Computed values

According to r2SCAN+rVV10//rev-vdW-DF2, the dissociation step CH3NC(CH3)(O)NCH3(ad) → MeC(NMe)2(ad) + O(ad) on Co(0001) (Me-amd: N,N'-dimethylacetamidinate) (remark: the same calculation in rev-vdW-DF2 missed its lab check; the top lies below the separated reactants or products) has an E_TS − E_IS, with the adsorbed reactant as initial state of -0.25 eV.